Within DFT (r2SCAN), Ti3Nb3Sn2 (R32) is found to have a theoretical density of 7.49 g cm⁻³, an energy relative to competing phases of 44 meV per atom, a cohesion energy of 5.26 eV per atom and a density of states at the Fermi level of 1.26 per eV per atom.

CaLaMnNbO6 (Pc) was studied in DFT (r2SCAN), where its theoretical density equals 5.51 g cm⁻³, its energy relative to competing phases equals -7 meV per atom and its cohesion energy equals 6.38 eV per atom.

Within r2SCAN+U, orthorhombic Gd$_{2}$Ni$_{2}$O$_{5}$ (Ima2) is found to have a theoretical density of 7.59 g cm⁻³ and an energy relative to competing phases of 152 meV per atom.

Within DFT (r2SCAN), tetragonal Sc$_{4}$Ag$_{3}$Ga (P4/mmm) is found to have a theoretical density of 6.07 g cm⁻³, an energy relative to competing phases of 18 meV per atom, a cohesion energy of 3.81 eV per atom and a density of states at the Fermi level of 0.69 per eV per atom.